Formula & Theory & Remark & Result \\
\hline
Al0.125Ga0.875N/In0.25Ga0.75N heterojunction on GaN(0001) & HSE06 + SOC & this method failed a lab check: barrier for holes & ΔE_v (Al0.125Ga0.875N relative to In0.25Ga0.75N) -0.369 eV \\
In0.25Ga0.75N/In0.125Al0.875N heterojunction on GaN(10−10) & HSE06 + SOC & this method failed a lab check: barrier for holes & ΔE_v (In0.25Ga0.75N relative to In0.125Al0.875N) 0.599 eV \\
KTaO3/La0.5Y0.5Al0.25Sc0.75O3 heterojunction on KTaO3(001) & a dielectric-dependent hybrid + SOC & - & ΔE_v (KTaO3 relative to La0.5Y0.5Al0.25Sc0.75O3) -0.0677 eV; theoretical band gap E_g of KTaO3 3.77 eV; theoretical band gap E_g of La0.5Y0.5Al0.25Sc0.75O3 6.37 eV \\
Al0.25Ga0.75N/AlN heterojunction on GaN(0001) & HSE06 + SOC & this method failed a lab check: barrier for holes & ΔE_v (Al0.25Ga0.75N relative to AlN) 0.301 eV \\